Simulation summary

Crystal & Symmetry & Functional & Remark & Energy of mixing from CaF2 and MgF2 in the Fm-3m structure [meV/atom] \\
\hline
Ca$_3$MgF$_8$ & Pm$\bar{3}$m & DFT (PBE) & doubtful: the cell and its end members may not have kept one structure & 31.23 \\